Computed values

Sn₅Sb₂Te₈ (space group I4/mmm, No. 139); HSE06; calculated Eg 0.00 eV